Calculated properties

DFT-PBEsol gives Cu diffusion along the Σ5 (001) twist grain boundary in fcc Ir (remark: the same calculation in r2SCAN missed its lab check) a relative energy of substitutional Cu, referenced to the most stable Cu state there of 0.00 eV, an energy of the Cu–vacancy pair on the Ir lattice sites above the Cu ground-state configuration there of 1.50 eV and an energy of interstitial or interstitialcy Cu above the most favourable Cu configuration there of 1.83 eV.